Relaxed structures from a DFT study of SiH4 adsorbed on Si-terminated Mo3Si(110) precovered with 6.7 I per nm²

They can include metastable forms and reference structures, such as a clean host or a free molecule. Learned potentials proposed many of the starting structures, and made any amorphous part.

A slab (H4I9Mo48Si25), relaxed in rev-vdW-DF2 with the first 32 atoms held:
86
Lattice="11.9807 0 0 -3.9936 11.2955 0 0 0 27.5" pbc="T T F"
Si 5.99 0 6
Si 9.984 1.412 6
Si 1.997 2.824 6
Si 5.99 4.236 6
Si -1.997 5.648 6
Si 1.997 7.06 6
Si 5.99 8.472 6
Si -1.997 9.884 6
Mo 0.499 0.706 6.865
Mo 3.494 0.706 6.865
Mo -0.499 3.53 6.865
Mo 8.486 3.53 6.865
Mo 4.493 6.354 6.865
Mo 7.488 6.354 6.865
Mo 0.499 9.178 6.865
Mo 3.494 9.178 6.865
Mo 7.987 0.706 7.729
Mo 5.99 2.118 7.729
Mo 3.994 3.53 7.729
Mo 1.997 4.942 7.729
Mo 0 6.354 7.729
Mo -1.997 7.766 7.729
Mo 7.987 9.178 7.729
Mo 5.99 10.589 7.729
Mo 1.498 2.118 8.594
Mo 10.483 2.118 8.594
Mo 6.489 4.942 8.594
Mo 9.485 4.942 8.594
Mo 2.496 7.766 8.594
Mo 5.491 7.766 8.594
Mo -1.498 10.589 8.594
Mo 1.498 10.589 8.594
Si 0.005 -0.001 9.434
Si 3.996 1.418 9.428
Si 7.982 2.826 9.431
Si -0.013 4.234 9.446
Si 3.984 5.648 9.432
Si 7.995 7.061 9.43
Si -0.006 8.471 9.439
Si 3.998 9.901 9.454
Mo 9.439 0.64 10.349
Mo 6.538 0.784 10.317
Mo 5.422 3.45 10.325
Mo 2.543 3.619 10.317
Mo 1.425 6.277 10.322
Mo -1.431 6.455 10.349
Mo -2.541 9.08 10.334
Mo 6.53 9.264 10.306
Mo 2.001 0.722 11.087
Mo 9.976 3.511 11.133
Mo 7.993 4.945 11.109
Mo 5.989 6.359 11.11
Mo 3.998 7.769 11.113
Mo 1.995 9.169 11.125
Mo 0.004 10.59 11.138
Mo -0.015 2.109 11.155
Mo 4.374 1.932 12.129
Mo 7.613 2.266 12.076
Mo 0.404 4.759 12.117
Mo 3.614 5.097 12.105
Mo 8.367 7.565 12.115
Mo 4.417 10.452 12.149
Mo 7.55 10.758 12.066
Mo -0.343 7.992 12.241
Si 6.005 0.063 12.698
Si 2.018 2.867 12.691
Si 5.931 4.234 12.678
Si -1.993 5.69 12.69
Si 1.979 7.041 12.686
Si 5.999 8.542 12.7
Si -1.999 9.873 12.67
Si 9.924 1.343 12.877
I 7.224 3.328 14.749
I -3.283 10.822 14.674
I 3.516 2.06 14.846
I -0.626 4.832 14.763
I 3.238 6.096 14.818
I 7.243 7.423 14.791
I 3.215 10.396 14.814
I -0.192 8.454 14.984
I 10.096 1.488 15.591
H 1.181 3.538 17.152
H 1.241 1.158 17.661
Si 1.059 2.521 18.237
H -0.284 2.626 18.872
H 2.117 2.768 19.258

A slab (H4I9Mo48Si25), relaxed in rev-vdW-DF2 with the first 32 atoms held:
86
Lattice="11.9807 0 0 -3.9936 11.2955 0 0 0 27.5" pbc="T T F"
Si 5.99 0 6
Si 9.984 1.412 6
Si 1.997 2.824 6
Si 5.99 4.236 6
Si -1.997 5.648 6
Si 1.997 7.06 6
Si 5.99 8.472 6
Si -1.997 9.884 6
Mo 0.499 0.706 6.865
Mo 3.494 0.706 6.865
Mo -0.499 3.53 6.865
Mo 8.486 3.53 6.865
Mo 4.493 6.354 6.865
Mo 7.488 6.354 6.865
Mo 0.499 9.178 6.865
Mo 3.494 9.178 6.865
Mo 7.987 0.706 7.729
Mo 5.99 2.118 7.729
Mo 3.994 3.53 7.729
Mo 1.997 4.942 7.729
Mo 0 6.354 7.729
Mo -1.997 7.766 7.729
Mo 7.987 9.178 7.729
Mo 5.99 10.589 7.729
Mo 1.498 2.118 8.594
Mo 10.483 2.118 8.594
Mo 6.489 4.942 8.594
Mo 9.485 4.942 8.594
Mo 2.496 7.766 8.594
Mo 5.491 7.766 8.594
Mo -1.498 10.589 8.594
Mo 1.498 10.589 8.594
Si 4.007 1.425 9.438
Si 7.984 2.817 9.425
Si 0.012 4.252 9.448
Si 3.989 5.655 9.443
Si 7.998 7.067 9.417
Si 0.008 8.464 9.425
Si 3.97 9.88 9.443
Si 7.97 11.278 9.449
Mo 9.418 0.626 10.314
Mo 6.538 0.821 10.347
Mo 5.447 3.475 10.341
Mo 2.557 3.599 10.305
Mo -1.42 6.428 10.326
Mo -2.566 9.124 10.312
Mo 6.521 9.232 10.342
Mo 1.458 6.261 10.373
Mo 2.017 0.704 11.129
Mo -0.003 2.104 11.1
Mo 9.986 3.52 11.12
Mo 7.995 4.952 11.062
Mo 5.978 6.379 11.098
Mo 1.989 9.148 11.133
Mo 0.004 10.592 11.108
Mo 3.971 7.737 11.176
Mo 8.332 7.637 12.044
Mo -0.351 7.942 12.076
Mo 4.384 10.408 12.065
Mo 7.577 10.684 12.128
Mo 4.443 2.056 12.239
Mo 7.683 2.352 12.173
Mo 0.363 4.733 12.205
Mo 3.555 5 12.2
Si 1.982 2.809 12.64
Si 5.952 0.058 12.67
Si 9.985 1.373 12.68
Si 6.088 4.354 12.74
Si -1.982 5.66 12.669
Si -2.072 9.876 12.699
Si 1.969 6.986 12.87
Si 5.996 8.49 12.859
H 4.83 1.853 13.969
H 3.374 4.915 14.043
H 6.223 4.861 14.146
Si 4.018 3.399 14.347
I 8.631 6.588 14.65
I -0.642 9.124 14.734
I 3.277 10.479 14.694
I 11.168 0.358 14.808
I 8.001 2.743 14.916
I -0.264 4.385 14.878
H 4.992 3.813 15.388
I 5.735 8.041 15.447
I 2.16 7.053 15.497
I 2.444 2.199 15.92

A slab (H4I9Mo48Si25), relaxed in rev-vdW-DF2 with the first 32 atoms held:
86
Lattice="11.9807 0 0 -3.9936 11.2955 0 0 0 27.5" pbc="T T F"
Si 5.99 0 6
Si 9.984 1.412 6
Si 1.997 2.824 6
Si 5.99 4.236 6
Si -1.997 5.648 6
Si 1.997 7.06 6
Si 5.99 8.472 6
Si -1.997 9.884 6
Mo 0.499 0.706 6.865
Mo 3.494 0.706 6.865
Mo -0.499 3.53 6.865
Mo 8.486 3.53 6.865
Mo 4.493 6.354 6.865
Mo 7.488 6.354 6.865
Mo 0.499 9.178 6.865
Mo 3.494 9.178 6.865
Mo 7.987 0.706 7.729
Mo 5.99 2.118 7.729
Mo 3.994 3.53 7.729
Mo 1.997 4.942 7.729
Mo 0 6.354 7.729
Mo -1.997 7.766 7.729
Mo 7.987 9.178 7.729
Mo 5.99 10.589 7.729
Mo 1.498 2.118 8.594
Mo 10.483 2.118 8.594
Mo 6.489 4.942 8.594
Mo 9.485 4.942 8.594
Mo 2.496 7.766 8.594
Mo 5.491 7.766 8.594
Mo -1.498 10.589 8.594
Mo 1.498 10.589 8.594
Si 0.004 -0.001 9.434
Si 3.996 1.418 9.429
Si 7.982 2.826 9.431
Si -0.013 4.234 9.445
Si 3.984 5.648 9.432
Si 7.995 7.061 9.431
Si -0.006 8.471 9.439
Si 3.998 9.901 9.454
Mo 9.439 0.641 10.349
Mo 6.538 0.784 10.317
Mo 5.422 3.45 10.325
Mo 2.543 3.619 10.316
Mo 1.425 6.278 10.321
Mo -1.431 6.454 10.348
Mo -2.54 9.079 10.334
Mo 6.53 9.265 10.307
Mo 2 0.721 11.087
Mo 9.976 3.512 11.134
Mo 7.994 4.945 11.11
Mo 5.989 6.358 11.109
Mo 3.998 7.769 11.112
Mo 1.995 9.17 11.125
Mo 0.004 10.59 11.139
Mo -0.015 2.108 11.155
Mo 4.374 1.933 12.13
Mo 7.612 2.266 12.076
Mo 0.403 4.758 12.118
Mo 3.615 5.1 12.104
Mo 8.371 7.562 12.114
Mo 4.416 10.453 12.149
Mo 7.552 10.759 12.067
Mo -0.345 7.988 12.241
Si 6.004 0.063 12.699
Si 2.016 2.866 12.689
Si 5.931 4.234 12.677
Si -1.986 5.689 12.693
Si 1.978 7.042 12.684
Si 5.994 8.542 12.698
Si -1.999 9.872 12.67
Si 9.923 1.343 12.879
I 7.222 3.33 14.748
I -3.286 10.81 14.679
I 3.492 2.076 14.849
I -0.581 4.817 14.767
I 3.247 6.107 14.814
I 7.218 7.425 14.782
I 3.217 10.395 14.815
I -0.195 8.443 14.985
I 10.098 1.499 15.587
H 8.8 5.201 17.234
H -2.625 7.517 17.732
H -1.032 5.745 18.238
Si 9.504 6.107 18.189
H 8.904 5.951 19.544

A slab (H4I9Mo48Si25), relaxed in rev-vdW-DF2 with the first 32 atoms held:
86
Lattice="11.9807 0 0 -3.9936 11.2955 0 0 0 27.5" pbc="T T F"
Si 5.99 0 6
Si 9.984 1.412 6
Si 1.997 2.824 6
Si 5.99 4.236 6
Si -1.997 5.648 6
Si 1.997 7.06 6
Si 5.99 8.472 6
Si -1.997 9.884 6
Mo 0.499 0.706 6.865
Mo 3.494 0.706 6.865
Mo -0.499 3.53 6.865
Mo 8.486 3.53 6.865
Mo 4.493 6.354 6.865
Mo 7.488 6.354 6.865
Mo 0.499 9.178 6.865
Mo 3.494 9.178 6.865
Mo 7.987 0.706 7.729
Mo 5.99 2.118 7.729
Mo 3.994 3.53 7.729
Mo 1.997 4.942 7.729
Mo 0 6.354 7.729
Mo -1.997 7.766 7.729
Mo 7.987 9.178 7.729
Mo 5.99 10.589 7.729
Mo 1.498 2.118 8.594
Mo 10.483 2.118 8.594
Mo 6.489 4.942 8.594
Mo 9.485 4.942 8.594
Mo 2.496 7.766 8.594
Mo 5.491 7.766 8.594
Mo -1.498 10.589 8.594
Mo 1.498 10.589 8.594
Si 4.002 1.41 9.417
Si 7.968 2.818 9.439
Si -0.002 4.254 9.447
Si 3.997 5.654 9.426
Si 7.994 7.072 9.431
Si 0.007 8.483 9.445
Si -3.986 11.272 9.418
Si 3.992 9.881 9.456
Mo 9.426 0.649 10.324
Mo 6.524 0.765 10.338
Mo 5.423 3.466 10.319
Mo 2.556 3.617 10.278
Mo 1.461 6.286 10.349
Mo -1.431 6.462 10.333
Mo 6.547 9.253 10.333
Mo -2.546 9.075 10.369
Mo 2.015 0.715 11.075
Mo -0.04 2.098 11.102
Mo 9.975 3.516 11.108
Mo 8.009 4.963 11.096
Mo 5.976 6.355 11.132
Mo 3.962 7.737 11.123
Mo 2.002 9.173 11.19
Mo 0.024 10.598 11.15
Mo 7.607 2.241 12.081
Mo 0.424 4.795 12.102
Mo 4.388 10.505 12.092
Mo 7.586 10.808 12.051
Mo 4.364 2.015 12.157
Mo 3.595 4.969 12.223
Mo 8.316 7.536 12.217
Mo -0.343 7.973 12.192
Si 1.937 2.836 12.568
Si 6.006 4.256 12.666
Si -1.985 5.666 12.668
Si 5.977 8.464 12.669
Si -1.971 9.902 12.687
Si 9.93 1.375 12.842
Si 2.027 6.997 12.845
Si 6.037 0.065 12.864
H 4.48 1.961 13.973
H 3.265 4.98 13.985
Si 3.735 3.416 14.352
I 7.423 3.42 14.681
I -0.621 4.798 14.736
I 4.948 9.575 14.724
I -3.227 11.017 14.666
I -0.485 8.402 14.856
H 2.45 3.019 15.043
I 8.023 7.216 14.955
H 4.689 3.712 15.46
I 2.594 6.928 15.464
I 1.753 11.224 15.46
I 10.073 1.573 15.652

A slab (H4I9Mo48Si25), relaxed in rev-vdW-DF2 with the first 32 atoms held:
86
Lattice="11.9807 0 0 -3.9936 11.2955 0 0 0 27.5" pbc="T T F"
Si 5.99 0 6
Si 9.984 1.412 6
Si 1.997 2.824 6
Si 5.99 4.236 6
Si -1.997 5.648 6
Si 1.997 7.06 6
Si 5.99 8.472 6
Si -1.997 9.884 6
Mo 0.499 0.706 6.865
Mo 3.494 0.706 6.865
Mo -0.499 3.53 6.865
Mo 8.486 3.53 6.865
Mo 4.493 6.354 6.865
Mo 7.488 6.354 6.865
Mo 0.499 9.178 6.865
Mo 3.494 9.178 6.865
Mo 7.987 0.706 7.729
Mo 5.99 2.118 7.729
Mo 3.994 3.53 7.729
Mo 1.997 4.942 7.729
Mo 0 6.354 7.729
Mo -1.997 7.766 7.729
Mo 7.987 9.178 7.729
Mo 5.99 10.589 7.729
Mo 1.498 2.118 8.594
Mo 10.483 2.118 8.594
Mo 6.489 4.942 8.594
Mo 9.485 4.942 8.594
Mo 2.496 7.766 8.594
Mo 5.491 7.766 8.594
Mo -1.498 10.589 8.594
Mo 1.498 10.589 8.594
Si 0.005 -0.001 9.434
Si 3.996 1.418 9.428
Si 7.982 2.826 9.431
Si -0.013 4.234 9.446
Si 3.984 5.648 9.432
Si 7.995 7.061 9.43
Si -0.006 8.471 9.439
Si 3.998 9.901 9.454
Mo 9.439 0.64 10.349
Mo 6.538 0.784 10.317
Mo 5.422 3.45 10.325
Mo 2.543 3.618 10.317
Mo 1.425 6.277 10.322
Mo -1.431 6.455 10.349
Mo -2.54 9.08 10.334
Mo 6.53 9.264 10.306
Mo 2.001 0.722 11.087
Mo 9.976 3.511 11.133
Mo 7.993 4.945 11.109
Mo 5.989 6.359 11.11
Mo 3.999 7.769 11.113
Mo 1.995 9.169 11.125
Mo 0.004 10.59 11.138
Mo -0.014 2.109 11.155
Mo 4.374 1.932 12.129
Mo 7.613 2.266 12.076
Mo 0.404 4.759 12.117
Mo 3.614 5.097 12.105
Mo 8.367 7.565 12.115
Mo 4.417 10.452 12.149
Mo 7.55 10.758 12.067
Mo -0.343 7.992 12.241
Si 6.005 0.062 12.697
Si 2.018 2.867 12.691
Si 5.931 4.234 12.678
Si -1.992 5.69 12.69
Si 1.98 7.041 12.686
Si 5.999 8.542 12.7
Si -1.999 9.873 12.67
Si 9.924 1.343 12.877
I 7.224 3.328 14.749
I -3.283 10.822 14.674
I 3.517 2.059 14.846
I -0.625 4.832 14.764
I 3.238 6.095 14.818
I 7.242 7.423 14.791
I 3.216 10.397 14.814
I -0.192 8.454 14.984
I 10.097 1.488 15.591
H 1.195 3.532 17.151
H 1.253 1.151 17.654
Si 1.081 2.513 18.235
H -0.257 2.619 18.881
H 2.148 2.754 19.247
